Computed values

compound	space group	method	formation enthalpy [eV per atom]
LaNiGe2	Cmcm	r2SCAN	-0.81